DFT results

We ran HSE06 on r2SCAN geometries on an O atom (bonded to 2 Ga and 1 Zn; 3.53 Å from the defect) at an O vacancy (charge 0; the missing O was bonded to 1 In and 3 Ga; nearest metals Ga at 1.8 Å, Ga at 2.3 Å, Ga at 2.3 Å, In at 2.4 Å and Ga at 3.6 Å) in amorphous InGaZnO4 (a-InGaZnO4) (remark: such values missed their lab check; a learned potential made the glass; it may ionize in a larger cell) and found that its C_Q(¹⁷O) is 5.58 MHz.

When an O atom (bonded to 4 In; 3.58 Å from the defect) at an O vacancy holding one H (charge -1; as H on metal; the missing O was bonded to 2 In, 1 Ga and 1 Zn; nearest metals Zn at 1.8 Å, In at 1.8 Å, Zn at 2.5 Å, In at 2.7 Å and In at 3.5 Å) in amorphous 4:1:1 indium-gallium-zinc oxide is calculated with r2SCAN (remark: such values missed their lab check; a learned potential made the glass; it may ionize in a larger cell; metals trap two of the electrons, and in HSE06 such forms are almost never as stable as charge +1), the C_Q(¹⁷O) is 2.34 MHz and the quadrupolar asymmetry parameter ηQ is 0.70.

When an O atom (bonded to 2 In and 2 Zn; 3.88 Å from the defect) at interstitial H (charge +1; as a hydroxyl; nearest metals Ga at 2.4 Å, Zn at 2.4 Å, Zn at 2.6 Å, Ga at 3.2 Å and Zn at 3.4 Å) in amorphous 1:3:6 indium-gallium-zinc oxide is calculated with LAK on r2SCAN geometries (remark: such values missed their lab check; a learned potential made the glass), the C_Q(¹⁷O) is -2.19 MHz.

We ran r2SCAN with semicore states on an O atom (bonded to 2 Ga and 1 Zn at 1.83 to 2.06 Å) in amorphous 1:4:1 indium-gallium-zinc oxide (quenched structure 1, no defects) (remark: such values missed their lab check; a learned potential made the glass) and found that its C_Q(¹⁷O) is 4.21 MHz.